Calculated properties

I4O12Zr (space group P4/n, #85) / r2SCAN+rVV10 / electric field gradient Vzz at Zr 5.54 ×10²¹ V/m² / EFG asymmetry parameter η at the Zr site 0.00 / Zr NQCC (absolute value) 23.6 MHz / highest nuclear quadrupole resonance frequency of zirconium 7.07 MHz / electric field gradient Vzz at I -55.6 ×10²¹ V/m² / EFG asymmetry parameter η at the I site 0.22
BrCl5Cs2Pt (space group I4mm, #107) / r2SCAN+rVV10 shifted to the HSE06 gap / long-wavelength refractive index 1.92 / high-frequency dielectric constant 3.70 / n(589 nm) 2.00 / optical birefringence (λ → ∞) 0.054 / birefringence at 589 nm 0.074 / Abbe no. 16
Y4BiSe3 (space group Cmmm) / r2SCAN+rVV10 / ρλ along the worst axis 27.2 ×10⁻¹⁶ Ω m²
HfTaB2 (space group Amm2) / DFT (r2SCAN) / B0 245 GPa
La2TiVS6 (space group P21/c) / DFT (r2SCAN) / largest sphere-integrated spin magnetisation 2.14 μ_B / average spin splitting in the highest 1 eV of occupied states 0.021 eV / mean spin splitting ⟨ΔEs⟩ of the empty bands (lowest 1 eV) 0.023 eV / ΔE (lowest non-altermagnetic order minus lowest altermagnetic order) 5.1 meV per magnetic atom
Ti8NiAu3 (space group P4/mmm) / DFT (r2SCAN) / atomic volume 16.4 A^3/atom
GaNb2Rh9 (space group P4/mmm, #123) / DFT (r2SCAN) / Nb 4d orbital occupancy per atom 4.0 / occupied Nb 4d band centre relative to EF -3.19 eV / Rh 4d orbital occupancy per atom 8.2 / occupied Rh 4d band centre relative to EF -2.86 eV / Ga 4s orbital occupancy per atom 1.2 / occupied Ga 4s band centre relative to EF -6.81 eV
C26H46Si2 (space group P-1) / r2SCAN+rVV10 / E above hull 115 meV atom⁻¹ / energy of cohesion 4.39 eV per atom / crystal density 1.11 g cm⁻³
NNb3P (space group Cmcm, #63) / DFT (r2SCAN) / atomic volume 13.8 A^3/atom
C30H32N6NiO4P2S4 (space group P-1, #2) / r2SCAN+rVV10 shifted to the HSE06 gap / principal refractive index at 589 nm (21° from b) 1.68 / refractive index n at 18° from [100] (λ = 589 nm) 1.94 / principal index of refraction at λ = 589 nm with vibration direction 43° from c 2.10
Ir4LaZn8 (space group I4/mmm, #139) / DFT (r2SCAN) / electric field gradient Vzz at La 10.0 ×10²¹ V/m² / EFG asymmetry parameter η at the La site 0.00 / La NQCC (absolute value) 50.0 MHz / highest nuclear quadrupole resonance frequency of lanthanum 10.7 MHz
CuF6KNa2 (space group P2_1/c, #14) / DFT (r2SCAN) / Nv at 300 K 1.1e+21 per cm³ / spacing between the uppermost valence band and the next one of like spin 0.00 eV / energy distance to the opposite-spin VBM 0.62 eV
Br8K2NbTl (space group P-1, #2) / r2SCAN+rVV10 / Br 4p orbital occupancy per atom 5.4 / Br 4p-band center vs. VBM (occupied states) -2.22 eV
AsFr2NaO4 (space group P2_1/m, #11) / DFT (r2SCAN) / formation energy -1.83 eV per atom
AuYZr (space group P2_1/m, #11) / DFT (r2SCAN) / net magnetic moment μ 0.12 Bohr magnetons per atom
Al6Ti7 (space group R-3m, #166) / DFT (r2SCAN) / net magnetic moment μ 0.03 Bohr magnetons per atom
CFe2SiTh (space group Cmcm, #63) / DFT (r2SCAN) / ρλ along the worst axis 142 ×10⁻¹⁶ Ω m²
Nb2WTe6 (space group C2/m) / hybrid DFT (HSE06) / calculated band gap Eg 0.00 eV
O4WZr (space group I4_1/amd, #141) / r2SCAN+U / electric field gradient Vzz at Zr 1.38 ×10²¹ V/m² / EFG asymmetry parameter η at the Zr site 0.00 / Zr NQCC (absolute value) 5.88 MHz / highest nuclear quadrupole resonance frequency of zirconium 1.76 MHz / electric field gradient Vzz at W -3.81 ×10²¹ V/m² / EFG asymmetry parameter η at the W site 0.00
Ac2PtZn3 (space group Pmm2, #25) / DFT (r2SCAN) / 400–700 nm absorption cross section per volume of a sphere in water in the small-particle limit 29 μm²/μm³ / 700–1350 nm absorption cross section per volume of a sphere in water in the small-particle limit 3.7 μm²/μm³
Al3PdZr2 (space group R-3m, #166) / DFT (r2SCAN) / 400–700 nm absorption cross section per volume of a sphere in water in the small-particle limit 17 μm²/μm³ / 700–1350 nm absorption cross section per volume of a sphere in water in the small-particle limit 5.3 μm²/μm³
CuLi2O8W2 (space group P-1, #2) / r2SCAN+U / net magnetic moment μ 0.00 Bohr magnetons per atom
barium fluoride phosphate (Ba5(PO4)3F) (space group P6_3/m, #176) / DFT (r2SCAN) / mh* (∥ c) 4.0 m0
CaCo2PtSi2 (space group Imma) / DFT (r2SCAN) / CIE L* 75 / CIELAB a* (+ red, − green) 0.00 / CIELAB b* 3 / CIELAB chroma C* 3
C2Na2NiO6 (space group R-3, #148) / r2SCAN+U / net magnetic moment μ 0.00 Bohr magnetons per atom
K2ScTbTe4 (space group P2/m, #10) / r2SCAN+rVV10 / electron effective mass along b 0.51 m0 / electron m* at 3° relative to the a axis 0.65 m0 / electron mass 3° off the ab-plane normal 1.1 m0
YGaSi (space group Imma) / DFT (r2SCAN) / Ga–Si nearest-neighbor distance 2.34 Å / Y–Si nearest-neighbor distance 3.03 Å
C11H12O2S2 (space group P2_1, #4) / r2SCAN+rVV10 / C 2p orbital occupancy per atom 2.9 / C 2p-band center vs. VBM (occupied states) -4.79 eV / H 1s orbital occupancy per atom 0.7 / H 1s-band center vs. VBM (occupied states) -5.56 eV / O 2p orbital occupancy per atom 4.8 / O 2p-band center vs. VBM (occupied states) -2.88 eV
Li3Mg2ReO6 (space group C2/m) / hybrid DFT (HSE06) / calculated band gap Eg 1.71 eV
AlGaTe3 (space group Cc, #9) / r2SCAN+rVV10 shifted to the HSE06 gap / long-wavelength refractive index 2.91 / high-frequency dielectric constant 8.45 / n(589 nm) 3.50 / optical birefringence (λ → ∞) 0.072 / birefringence at 589 nm 0.432 / energy at which direct absorption first reaches 1 per micrometre 1.94 eV
K2Rh3S4 (space group Fmmm, #69) / hybrid DFT (HSE06) / largest magnitude of the magnetisation integrated over one Rh-centred atomic sphere 0.72 μ_B / largest magnitude of the magnetisation integrated over one S-centred atomic sphere 0.12 μ_B
Ag11Sb3 (space group Amm2, #38) / DFT (r2SCAN) / formation energy 0.04 eV per atom